DFT results

Compound  Symmetry  Method  Electronic contribution to the dielectric constant from r2SCAN
CsCdAs  P4/nmm  r2SCAN  8.37